{"formula": "AgCd2AlTe4", "sg": "I-42m", "xc": "r2SCAN+rVV10", "ρ_calc [g/cm^3]": 5.58, "decomposition energy (negative if stable) [meV per atom]": 1, "cohesive energy per atom [eV per atom]": 2.91}
{"formula": "Zr2Ni", "sg": "I4/mcm", "lab value": "density 7.234 g/cm³ (single crystal, 293 K)", "xc": "PBEsol", "ρ_calc [g/cm^3]": 7.55, "decomposition energy (negative if stable) [meV per atom]": -23, "density of states at the Fermi energy [per eV per atom]": 1.06}
{"formula": "NiV2O6", "sg": "No. 14", "xc": "r2SCAN+U", "ρ_calc [g/cm^3]": 4.65, "decomposition energy (negative if stable) [meV per atom]": 29}
{"formula": "Sc3MgIn4", "sg": "No. 139", "xc": "PBEsol", "ρ_calc [g/cm^3]": 5.97, "decomposition energy (negative if stable) [meV per atom]": 24, "density of states at the Fermi energy [per eV per atom]": 0.54}